crystal, space group, theory, result
F₆SnSr, R3̄, DFT (r2SCAN), volume 20 Å³/atom
Al₅B₈, I4/mmm, DFT (r2SCAN), volume 10 Å³/atom
Hf₉SeW₄, P6₃/mmc, hybrid DFT (HSE06), theoretical band gap 0.0 eV
ZrCl (zirconium monochloride), R3̄m, r2SCAN+rVV10, density 4.64 g/cm³; cohesive energy 5.23 eV/atom; states at Fermi level 0.231 per eV per atom